Simulation summary

Task: estimate the HSE06 on r²SCAN geometries result for a Ga atom (bonded to 4 O; 3.02 Å from the defect) at an O vacancy (charge +2; the missing O was bonded to 2 In and 2 Ga; nearest metals In at 2.3 Å, Ga at 2.5 Å, In at 2.6 Å, Ga at 3.0 Å and Ga at 3.3 Å) in a-InGaZnO4 (low density, 5.53 g/cc) (remark: such values missed their lab check; a learned potential made the glass).
Answer: C_Q (e²qQ/h) of ⁷¹Ga 22.4 MHz